Computed values

Q: What does r2SCAN shifted to the HSE06 gap give for CsPdP2O7 (C2, #5)?
A: The refractive index n (λ → ∞) is 1.75, the electronic part of the relative permittivity (ε_el) is 3.05, the refractive index at 589 nm is 1.85, the zero-frequency electronic birefringence Δn(0) is 0.207, the birefringence at a wavelength of 589 nm is 0.314 and the E_onset (direct absorption, α = 1/μm) is 2.48 eV.

Task: estimate the r2SCAN shifted to the HSE06 gap result for θ-Al2O3 (C2/m, #12).
Answer: refractive index n (λ → ∞) 1.68, electronic part of the relative permittivity (ε_el) 2.83, refractive index at 589 nm 1.69, zero-frequency electronic birefringence Δn(0) 0.014, birefringence at a wavelength of 589 nm 0.014 and Abbe number 80
Measurements on Al2O3 (corundum, R-3c) find a size of the birefringence of 0.008 (ruby and sapphire varieties). Measurements on Al2O3 (phase not stated) find a refractive index of 1.7 (powder, filler pigment) and an electronic permittivity of 3.1 (from n squared).

Task: estimate the r2SCAN+rVV10 shifted to the HSE06 gap result for AgCdCl3 (C2/m, #12).
Answer: refractive index n (λ → ∞) 1.90, electronic part of the relative permittivity (ε_el) 3.61, refractive index at 589 nm 1.94, zero-frequency electronic birefringence Δn(0) 0.058, birefringence at a wavelength of 589 nm 0.062 and Abbe number 30

Task: estimate the r2SCAN shifted to the HSE06 gap result for ZnAs2 (I4_122, #98).
Answer: refractive index n (λ → ∞) 3.70, electronic part of the relative permittivity (ε_el) 13.7, refractive index at 589 nm 4.68, zero-frequency electronic birefringence Δn(0) 0.011, birefringence at a wavelength of 589 nm 0.002 and E_onset (direct absorption, α = 1/μm) 1.61 eV

Task: estimate the r2SCAN+U shifted to the HSE06 gap result for Fe7Si2O12 (C2/c, #15).
Answer: refractive index n (λ → ∞) 2.32, electronic part of the relative permittivity (ε_el) 5.36, refractive index at 589 nm 1.73, zero-frequency electronic birefringence Δn(0) 0.211, birefringence at a wavelength of 589 nm 0.496 and E_onset (direct absorption, α = 1/μm) 0.91 eV

Q: What does r2SCAN shifted to the HSE06 gap give for Cs2SnTe3O12 (R-3m)?
A: The refractive index n (λ → ∞) is 1.86, the electronic part of the relative permittivity (ε_el) is 3.46, the refractive index at 589 nm is 1.90, the zero-frequency electronic birefringence Δn(0) is 0.021, the birefringence at a wavelength of 589 nm is 0.021 and the Abbe number is 27.

Q: What does r2SCAN shifted to the HSE06 gap give for TlSr2YCu2O7 (P4/mmm, #123)?
A: The refractive index n (λ → ∞) is 2.34, the electronic part of the relative permittivity (ε_el) is 5.47, the refractive index at 589 nm is 2.54, the zero-frequency electronic birefringence Δn(0) is 0.103, the birefringence at a wavelength of 589 nm is 0.223 and the E_onset (direct absorption, α = 1/μm) is 3.02 eV.

Task: estimate the r2SCAN+rVV10 shifted to the HSE06 gap result for C12H22O4Pb (P-1, #2).
Answer: refractive index n (λ → ∞) 1.65, electronic part of the relative permittivity (ε_el) 2.73, refractive index at 589 nm 1.67, zero-frequency electronic birefringence Δn(0) 0.032, birefringence at a wavelength of 589 nm 0.034 and Abbe number 48

Q: What does r2SCAN+rVV10 shifted to the HSE06 gap give for C10H10K2O8S2 (P2_1/c, #14)?
A: The refractive index n (λ → ∞) is 1.74, the electronic part of the relative permittivity (ε_el) is 3.02, the refractive index at 589 nm is 1.79, the zero-frequency electronic birefringence Δn(0) is 0.278, the birefringence at a wavelength of 589 nm is 0.331 and the Abbe number is 17.

Task: estimate the r2SCAN+rVV10 shifted to the HSE06 gap result for Tl2PrScTe4 (P2/m, #10).
Answer: refractive index n (λ → ∞) 3.15, electronic part of the relative permittivity (ε_el) 9.91, refractive index at 589 nm 3.95, zero-frequency electronic birefringence Δn(0) 0.071, birefringence at a wavelength of 589 nm 0.147 and E_onset (direct absorption, α = 1/μm) 1.76 eV

Task: estimate the r2SCAN+U shifted to the HSE06 gap result for Ra4CaU3O12 (C2/m, #12).
Answer: refractive index n (λ → ∞) 2.05, electronic part of the relative permittivity (ε_el) 4.20, refractive index at 589 nm 2.36, zero-frequency electronic birefringence Δn(0) 0.065, birefringence at a wavelength of 589 nm 0.485 and E_onset (direct absorption, α = 1/μm) 2.05 eV

Q: What does r2SCAN shifted to the HSE06 gap give for AgCrTiS4 (I2_12_12_1, #24)?
A: The refractive index n (λ → ∞) is 3.50, the electronic part of the relative permittivity (ε_el) is 12.3, the refractive index at 589 nm is 3.23, the zero-frequency electronic birefringence Δn(0) is 0.142, the birefringence at a wavelength of 589 nm is 0.227 and the E_onset (direct absorption, α = 1/μm) is 0.81 eV.

Q: What does r2SCAN shifted to the HSE06 gap give for Bi8Ti4O21 (C2, #5)?
A: The refractive index n (λ → ∞) is 2.40, the electronic part of the relative permittivity (ε_el) is 5.76, the refractive index at 589 nm is 2.51, the zero-frequency electronic birefringence Δn(0) is 0.057, the birefringence at a wavelength of 589 nm is 0.077 and the Abbe number is 15.

Q: What does r2SCAN shifted to the HSE06 gap give for CaSbF5 (P2_1/c, #14)?
A: The refractive index n (λ → ∞) is 1.61, the electronic part of the relative permittivity (ε_el) is 2.61, the refractive index at 589 nm is 1.63, the zero-frequency electronic birefringence Δn(0) is 0.067, the birefringence at a wavelength of 589 nm is 0.072 and the Abbe number is 45.

Task: estimate the r2SCAN shifted to the HSE06 gap + spin-orbit coupling result for Li3LaI6 (C2, #5).
Answer: refractive index n (λ → ∞) 2.02, electronic part of the relative permittivity (ε_el) 4.10, refractive index at 589 nm 2.10, zero-frequency electronic birefringence Δn(0) 0.022, birefringence at a wavelength of 589 nm 0.027 and Abbe number 19

Q: What does r2SCAN shifted to the HSE06 gap give for (NH4)3Al2(PO4)3 (C2/c, #15)?
A: The refractive index n (λ → ∞) is 1.57, the electronic part of the relative permittivity (ε_el) is 2.45, the refractive index at 589 nm is 1.58, the zero-frequency electronic birefringence Δn(0) is 0.023, the birefringence at a wavelength of 589 nm is 0.024 and the Abbe number is 86.